First-principles data

table salt (Fm-3m, #225), pure shear stress on the (111) plane in the [11-2] direction; r²SCAN (remark: past the first instability in r2SCAN); min. Na-Cl distance at max. stress (neighbors defined at zero strain): 2.53 Å; length of the longest original Na–Cl bond at the stress maximum: 3.26 Å